Formula; Case; Method; Remark; Bader atomic charge q(O) in the electronic ground state [e]; net Bader charge of the core-ionized oxygen atom, core-hole charge included [e]
amorphous SiO2 bearing 4.1 OH groups per square nanometer; "surface O atom (bonded to Si; accepting an H bond from N, accepting an H bond from O; 0.1 Å below the adsorbate-free surface's top heavy atom) beside reacted HNEt2 (turned into C4H12N (with H from the slab, with no bond to the surface)), surface coverage 0.69 nm⁻²"; r2SCAN on r2SCAN+rVV10 geometries; "one small patch, and a learned potential made the glass; the surface is metastable, as it has a lower form; other products may be lower"; -1.50; -0.83